Simulation summary

triclinic CsBiMoSe5 (space group P1) by r2SCAN -> E_hull (compound itself excluded from the hull) 48 meV atom⁻¹, total DOS at the Fermi energy 0.09 per eV per atom
trigonal CoHfSnO6 (space group P321) by r²SCAN+U+rVV10 -> E_hull (compound itself excluded from the hull) 120 meV atom⁻¹
tetragonal NdVSbO (space group P4/nmm) by r2SCAN -> E_hull (compound itself excluded from the hull) 67 meV atom⁻¹
monoclinic BaSiBi2 (space group P2_1) by r2SCAN -> E_hull (compound itself excluded from the hull) 63 meV atom⁻¹